Computed values

BEEF-vdW gives a neutral Ag vacancy in Ti3AgAl4 (space group P2/m) (32-atom cell) a N(E) within ~0.4 eV of E_F of 0.768 states/eV per atom.
BEEF-vdW predicts that a substitutional Mn impurity at the Co site (12-fold site) in Co₂₁B₆Sn₂ (space group Fm3̄m) (on 1 of 21 sublattice sites) has a N(E) within ~0.4 eV of E_F of 1.165 states/eV per atom, a spin polarization near E_F of -35.86 %, a total magnetization of the cell of 19.77 Bohr magnetons and a maximum spin magnetic moment on a single atom of 2.718 Bohr magnetons.
HSE gives a substitutional S impurity at the N site (site 1 of 2) in Zr₄AlN₃ (space group P6₃/mmc) (on 1 of 18 sublattice sites) a N(E) within ~0.4 eV of E_F of 0.234 states/eV per atom.
r²SCAN gives Nb2TiSiC4 (space group P3m1) a N(E) within ~0.4 eV of E_F of 0.411 states/eV per atom.